Formula  Space group  System  Functional  Anisotropic Migdal–Eliashberg critical temperature T_c (r²SCAN, SOC-corrected where applicable) [K]
antiperovskite Sc₃InN  Pm-3m, No. 221  -  anisotropic Eliashberg theory in r2SCAN  0.0
N3 Ti4  Cmmm, No. 65  spin-orbit: if heavy  anisotropic Eliashberg theory in r2SCAN  2.1
B4 Mg3  R-3m, No. 166  spin-orbit: if heavy  anisotropic Eliashberg theory in r2SCAN  31.0
N5 Sc2 Y1 Zr2  C2/m, No. 12  spin-orbit: if heavy  anisotropic Eliashberg theory in r2SCAN  0.7
Cu2 H3 Ni2  Cmmm, No. 65  spin-orbit: if heavy  anisotropic Eliashberg theory in r2SCAN  1.5
N4 O1 Ti5  R-3m, No. 166  spin-orbit: if heavy  anisotropic Eliashberg theory in r2SCAN  24.3
N5 Sc1 Ti4  Immm, No. 71  -  anisotropic Eliashberg theory in r2SCAN  8.9
C4 Ti1 V3  R-3m, No. 166  spin-orbit: if heavy  anisotropic Eliashberg theory in r2SCAN  16.7